Compound  Space group  Case  Method  Remark  Result
a-InGaZnO4  -  Zn atom (neighbours O at 1.92, 1.92, 2.09 and 2.32 Å; nearest metal Zn at 2.83 Å; 2.21 Å from the defect) at an O vacancy (charge +1; the missing O was bonded to 1 In, 1 Ga and 2 Zn; nearest metals Ga at 1.9 Å, Zn at 2.2 Å, Zn at 2.3 Å, In at 2.4 Å and Zn at 3.3 Å)  r2SCAN  not checked against measurements; a learned potential made the glass; it may ionize in a larger cell; the isotropic part lacks core polarization; this form is never the stable one in HSE06  isotropic value of the ⁶⁷Zn hyperfine A tensor 29.3 MHz; principal ⁶⁷Zn HFCC (smallest in magnitude) 23.8 MHz; principal ⁶⁷Zn HFCC (middle in magnitude) 27.8 MHz; principal value of A(⁶⁷Zn) with the largest magnitude 36.1 MHz
α-Al2O3  R-3c  interstitial Mo, charge 0, atom: Al with 6 O at 1.83 to 2.17 Å and 1 Mo at 2.22 Å, 2.2 Å from the defect  r2SCAN  -  ground-state partial charge on aluminum from Bader analysis 2.42 e; Al Bader charge variation ΔQ with respect to the perfect lattice -0.09 e
3C-carborundum  F-43m, no. 216  substitutional Sb on the C site, in the q = +1 charge state  r2SCAN  -  nearest-neighbor Sb–Si distance (4 Si atoms) 2.31 Å; Sb–Si stretching force constant for the 4 nearest Si neighbors 17.7 eV/Å²
platinum  Fm-3m, no. 225  freestanding [111]-oriented nanowire, 0.73 nm in diameter,, 19 atoms/cell  RPBE on rescaled PBEsol geometries  not checked against measurements  energy per atom relative to the bulk crystal at 0 K 0.869 eV atom⁻¹; excess energy per unit nominal surface area at 0 K 1.63 J/m^2
clean Pt(111) vs. amorphous HfO2 with 6.7 OH/nm²  -  initial uptake of tetrakis(dimethylamido)hafnium after the inhibitor trimethoxy(propyl)silane (100 Pa; a full layer wherever it stays), precursor pressure of 10 Pa  transition-state theory on optB88-vdW//r2SCAN+rVV10 (no better than guessing on published processes)  r2SCAN+rVV10 missed its lab check on sticking probabilities; first steps on ideal surfaces, not a film's selectivity; one patch of a glass that a learned potential made; the limits are for a further step that takes 1 s or no time; this approach missed its lab check on selectivity; uptake on Pt(111) is rough  lower bound on the base-10 logarithm of the uptake rate on Pt(111) relative to HfO2 at 150 °C 8.4; maximum log10 ratio of uptake rates, Pt(111) over HfO2, at 150 °C (upper bound) 18.7
gaseous Mo(N(CH3)2)Cl4  -  -  ωB97X-D3(BJ)  -  electric dipole magnitude 5.18 D
aqueous-phase complex formation equilibrium [Ga(H2O)6]³⁺ + C7H5O2⁻ ⇄ [Ga(C7H5O2)(H2O)5]²⁺ + H2O  -  ligand, in any protonation state: benzoate  r2SCAN-D4/SMD//B3LYP-D4 with no outer waters  the same calculation in ωB97M-V/SMD missed its lab check; the method's mean absolute error on like measurements is 8.8 log units  log K for binding at 25 °C 14.6
Zr in place of one Ni atom 2.1 Å below the Al/Ni-terminated NiAl(110) surface  -  -  BEEF-vdW on rescaled rev-vdW-DF2 geometries  the same calculation in rev-vdW-DF2 missed its lab check on pure metals  incorporation energy of Zr in place of Ni with respect to crystalline Zr and ferromagnetic crystalline Ni 1.96 eV; E_segr from a like site at 4.2 Å depth to this site (negative if exothermic) -0.46 eV
NiF2(ads) → NiF(ads) + F(ads) on NiSi(111) with mixed Ni/Si termination  -  -  harmonic transition-state theory on rev-vdW-DF2  this method missed its lab check on barriers; a bond is so stretched that an adsorbate may be little more than its pieces; the saddle has no imaginary mode on a rigid slab; the surface itself rearranges; the barrier may be too low, as DFT didn't follow the whole path  log10 k_b (s⁻¹ per site, unit coverages) at 300 °C 1.1
(Ca, Ge)-codoped w-GaN with Ca on 16.7% and Ge on 16.7% of cation sites  -  zero stress, one Ga32Ca8Ge8N48 special quasirandom structure (SQS)  HSE06 on r2SCAN+rVV10 geometries  this method missed its lab check  computed band gap (counting any defect levels) 2.16 eV
NH2/NH-terminated amorphous Si3N4 (4.3 NH2/nm², 4.3 NH/nm²)  -  MoCl5 adsorbed on a full inhibitor layer of benzotriazole (bound by benzotriazole + NH2* → C6H4N3* + NH3; 3.4 per nm²), 1.16 nm² surface unit cell  optB88-vdW//r2SCAN+rVV10  not checked against measurements; one patch of a glass that a learned potential made; the slab has a lower form  ΔE_ads for the molecularly adsorbed state (negative = stable) -0.92 eV
indium(III) phosphide  -  H–N defect pair (H_i–N_P), ground-state configuration in each charge state  r2SCAN  -  Ω_rel at q = 0 -6.4 Å3; rate of change of formation energy with (001) in-plane biaxial tensile strain at charge 0 25 meV/%; minimum ∂E_form/∂ε over orientations, uniaxial tension along [110] with lateral relaxation, charge state 0 -22 meV/%; strain sensitivity of the defect formation energy under [110] uniaxial tensile stress, signed maximum over orientations (q = 0) 46 meV/%